Task: estimate the r2SCAN result for rhombohedral potassium silver tantalum oxide KAgTa₂O₆ (space group No. 155).
Answer: D_calc 8.03 g/cc, signed distance to the hull of all other phases (positive above) 19 meV atom⁻¹ and E_coh per atom 6.24 eV/atom

Q: What does r2SCAN give for orthorhombic copper chromium hafnium sulfide CuCrHfS₄ (space group No. 74)?
A: The D_calc is 5.37 g/cc, the signed distance to the hull of all other phases (positive above) is -24 meV atom⁻¹ and the E_coh per atom is 4.91 eV/atom.

Task: estimate the r2SCAN result for tetragonal thorium iron phosphide ThFe₄P₂ (space group No. 136).
Answer: D_calc 8.46 g/cc, signed distance to the hull of all other phases (positive above) 56 meV atom⁻¹, E_coh per atom 5.07 eV/atom and N(E_F) 0.43 per eV per atom

Q: What does r2SCAN give for tetragonal lithium lead actinium oxide LiPbAcO₄ (space group No. 129)?
A: The D_calc is 7.95 g/cc, the signed distance to the hull of all other phases (positive above) is 73 meV atom⁻¹ and the E_coh per atom is 4.92 eV/atom.